formula; system; method; remark; result
gas-phase oxidative addition Ir(acac)(cod) + N2H4 → Ir(acac)(NH2)2(cod); acac: acetylacetonate, cod: 1,5-cyclooctadiene; ωB97X-D3(BJ); spin-contaminated; "entropy of the singlet transition state relative to the separated reactants at 298 K and 1 bar -174.0 J/(mol K); vibrational zero-point component of Δ‡H on the singlet PES referenced to the separated reactants -3.6 kJ mol⁻¹"
gas-phase protolysis Ti(CH3)2Cp2 + N2H4 → Ti(NH2NH)(CH3)Cp2 + CH4; -; ωB97X-D3(BJ); -; "entropy of the singlet transition state relative to the separated reactants at 298 K and 1 bar -176.5 J/(mol K); vibrational zero-point component of Δ‡H on the singlet PES referenced to the separated reactants -3.8 kJ mol⁻¹"
gas-phase protolysis Pt(MeCp)(CH3)3 + CH3CH2OH → Pt(CH3CH2O)(MeCp)(CH3)2 + CH4; -; ωB97X-D3(BJ); -; "entropy of the singlet transition state relative to the separated reactants at 298 K and 1 bar -176.2 J/(mol K); vibrational zero-point component of Δ‡H on the singlet PES referenced to the separated reactants -9.5 kJ mol⁻¹"
gas-phase reaction MoO2(acac)2 + SiH(NH2)3 → MoH(O)(OSi(NH2)3)(acac)2; "second reactant: a molecular model of a hydride on nitride; surface modeled: silicon nitride; acac: acetylacetonate"; ωB97X-D3(BJ); -; "entropy of the singlet transition state relative to the separated reactants at 298 K and 1 bar -204.2 J/(mol K); vibrational zero-point component of Δ‡H on the singlet PES referenced to the separated reactants 8.4 kJ mol⁻¹"
gas-phase formation of SiClI3 and CH4 from SiClI2CH3 and HI by protonolysis; -; ωB97X-D3(BJ); -; "entropy of the singlet transition state relative to the separated reactants at 298 K and 1 bar -159.8 J/(mol K); vibrational zero-point component of Δ‡H on the singlet PES referenced to the separated reactants 3.4 kJ mol⁻¹"
gas-phase reaction of CrO2Cl2 with (CH3)3CNH2 giving CrO2((CH3)3CNH)Cl and HCl; -; ωB97X-D3(BJ); -; "entropy of the singlet transition state relative to the separated reactants at 298 K and 1 bar -178.4 J/(mol K); vibrational zero-point component of Δ‡H on the singlet PES referenced to the separated reactants -6.9 kJ mol⁻¹"
gas-phase protolysis Rh(EtCp)(cod) + HCOOH → Rh(HCOO)(cod) + EtCpH; EtCpH: 1-ethylcyclopentadiene, cod: 1,5-cyclooctadiene; ωB97X-D3(BJ); -; "entropy of the singlet transition state relative to the separated reactants at 298 K and 1 bar -172.6 J/(mol K); vibrational zero-point component of Δ‡H on the singlet PES referenced to the separated reactants -11.0 kJ mol⁻¹"
gas-phase abstraction Rh(MeCp)(chd) + Br → Rh(cyclo[CH2CHCHCHCHCH])(MeCp) + HBr; chd: 1,3-cyclohexadiene; ωB97X-D3(BJ); -; "doublet TS entropy relative to isolated reactants (T = 298 K, p = 1 bar) -123.1 J/(mol K); change in zero-point energy on going from the free reactants to the doublet transition state -19.3 kJ mol⁻¹"
gas-phase ligand exchange Cu(acac)2 + Si2H6 → CuH(acac) + CH3C(O)CHC(CH3)OSiH2SiH3; acac: acetylacetonate; ωB97X-D3(BJ); -; "doublet TS entropy relative to isolated reactants (T = 298 K, p = 1 bar) -170.9 J/(mol K); change in zero-point energy on going from the free reactants to the doublet transition state 5.5 kJ mol⁻¹"
gas-phase protolysis MoH2(EtCp)2 + HCOOH → MoH(EtCp)2(HCOO) + H2; -; ωB97X-D3(BJ); -; "entropy of the singlet transition state relative to the separated reactants at 298 K and 1 bar -171.1 J/(mol K); vibrational zero-point component of Δ‡H on the singlet PES referenced to the separated reactants -9.5 kJ mol⁻¹"
gas-phase reaction Cu[MeC(NMe)2] + H → Cu(CH3NC(CH2)NCH3) + H2; Me-amd: N,N'-dimethylacetamidinate; ωB97X-D3(BJ); -; "doublet TS entropy relative to isolated reactants (T = 298 K, p = 1 bar) -98.7 J/(mol K); change in zero-point energy on going from the free reactants to the doublet transition state -6.6 kJ mol⁻¹"
the gas-phase protolysis WBr3Cl2 + HCl → WBr2Cl3 + HBr; -; ωB97X-D3(BJ); -; "doublet TS entropy relative to isolated reactants (T = 298 K, p = 1 bar) -158.6 J/(mol K); change in zero-point energy on going from the free reactants to the doublet transition state -2.9 kJ mol⁻¹"